DFT results

Formula; Space group; Functional; Result
SrCo₂AsN; #63; r2SCAN meta-GGA; "electric field gradient Vzz at Sr -5.26 ×10²¹ V/m²; asymmetry parameter of the electric field gradient at Sr 0.63; Sr quadrupolar coupling constant CQ (absolute value) 38.8 MHz; Sr NQR frequency ν_NQR (highest line) 6.26 MHz; electric field gradient Vzz at Co 4.11 ×10²¹ V/m²; asymmetry parameter of the electric field gradient at Co 0.08"
Tl₂AgPdCl₆ (thallium silver palladium chloride); #87; r²SCAN+rVV10; "average Bader volume of Tl 30.4 Å^3; average Bader volume of Ag 16.1 Å^3; average Bader volume of Pd 13.9 Å^3; average Bader volume of Cl 25.7 Å^3"